Simulation summary

Neutral V_Ga in luzonite-type In0.75Ga0.25As (P-43m, cubic) (Ga-rich limit) was studied in r2SCAN+rVV10, where its energy of formation with atoms fixed at their unrelaxed positions equals 3.98 eV. Within r2SCAN meta-GGA, a neutral In vacancy in YInO3 (P63cm) (In-rich) is found to have an energy of formation with atoms fixed at their unrelaxed positions of 9.57 eV and a ΔM_net of 1 Bohr magnetons.